Crystal  Space group  System  Theory  Remark  Fault energy [mJ/m²]
hexagonal SiC  P6_3mc  double-layer Shockley stacking fault (6,2) on the (0001) basal plane, n-type 4H, Zhdanov symbol counted toward the Si-face, n = 10×10²⁰ cm⁻³ free carriers  r2SCAN  not checked against measurements  -200
hexagonal GaN  P6_3mc  growth-type intrinsic stacking fault (I1) on (0001)  HSE06 on r2SCAN geometries  not checked against measurements  34.5
InAs  P63mc  I3 (T2) stacking fault on (0001)  PBEsol on r2SCAN geometries  not checked against measurements  -32.4